First-principles data

formula	symmetry	theory	result
Sc4NS	C2/m	r²SCAN	formation enthalpy -1.36 eV/atom
Zn2In	Fd-3m	r²SCAN	zinc 3d density of states at the Fermi energy per eV per zinc atom 0.010; indium 5s density of states at the Fermi energy per eV per indium atom 0.14; indium 5p density of states at the Fermi energy per eV per indium atom 0.32
Hg3ZrSe2Cl6	P2_1/c	r²SCAN+rVV10 shifted to the HSE06 gap	n∞ 2.20; electronic dielectric constant 4.84; optical constant n at 589 nm 2.30; Δn (long-wavelength limit) 0.109; birefringence value (Δn) at λ = 589 nm 0.129; Abbe coefficient 15
CsRb2Cu3As2	R-3m	r²SCAN+rVV10	conduction-band effective mass 0.41 m0
Pd4Cu3	R-3m	r²SCAN	reflectivity (450 nm) 55 %; reflectivity (550 nm) 61 %; reflectivity (633 nm) 65 %; reflectivity (650 nm) 66 %
Zr3NbAl2C2	P3m1	r²SCAN	average atomic basin volume of zirconium from Bader analysis 14.2 Å3; average atomic basin volume of niobium from Bader analysis 15.6 Å3; average atomic basin volume of aluminum from Bader analysis 23.6 Å3; average atomic basin volume of carbon from Bader analysis 13.5 Å3
La8CO4N3	R-3m	r²SCAN	plasma frequency 4.59 eV; square root of the mean-square Fermi velocity 7.60 ×10⁵ m/s; product of resistivity and mean free path 17.8 ×10⁻¹⁶ Ω m²; minimum unscreened plasma frequency 4.57 eV; maximum Drude plasma frequency 4.61 eV; best-axis ρλ 17.8 ×10⁻¹⁶ Ω m²
CaSn2F6	C2/c	r²SCAN	me* (DOS) 6.0 m0; effective density of states in the conduction band at room temperature 3.7e+20 cm⁻³; energy of the next conduction band above the lowest one 0.12 eV; hole effective mass mp* 1.5 m0; hole DOS effective mass 2.1 m0; effective density of states for holes at room temperature 7.4e+19 cm⁻³
KHSO5·H2O	C2/c	r²SCAN+rVV10	rigidity modulus 12.1 GPa; elastic modulus (E) 31.3 GPa; Poisson's coefficient ν 0.30; crystal density 2.25 g/cm³; bulk modulus under hydrostatic loading 25.1 GPa; A^U 0.62
Sr3Zn3Si2	Cmcm	r²SCAN	EFG tensor eigenvalue Vzz for Si 2.41 ×10²¹ V/m²; η of the EFG at Si 0.02
TaPCl10	P-1	r²SCAN+rVV10	cell volume per atom 25.8 Å³/atom
CrPa(AsO4)2	Cm	r²SCAN+U	magnitude of ms(Cr) with SOC 3.30 μB; magnitude of ms(Pa) with SOC 0.69 μB; total spin magnetic moment with spin-orbit coupling 3.19 μB per formula unit
YGeS	I4/mmm	r²SCAN	reflectivity (450 nm) 33 %; reflectivity (550 nm) 47 %; reflectivity (633 nm) 58 %; reflectivity (650 nm) 59 %
Cu2AsS4	I-42m	r²SCAN	EFG tensor eigenvalue Vzz for Cu -0.26 ×10²¹ V/m²; η of the EFG at Cu 0.00; Cu NQCC (absolute value) 1.36 MHz; highest pure quadrupole resonance frequency of copper 0.680 MHz; EFG tensor eigenvalue Vzz for As -0.75 ×10²¹ V/m²; η of the EFG at As 0.00
MnPt3Se8	R-3m	r²SCAN+rVV10	electron mass m* in the basal (ab) plane 0.55 m0; me* along c 0.51 m0
Na4Ge2Se5	P-1	r²SCAN+rVV10	NN Ge–Se separation 2.32 Å; NN Na–Se separation 2.92 Å